Computed values

We ran HSE06 hybrid DFT on F4HP (Cmcm) and found that its calculated direct gap Eg^dir is 10.03 eV.
We ran HSE06 hybrid DFT on IrSc3Se3 (Pm-3m) and found that its calculated direct gap Eg^dir is 0.18 eV.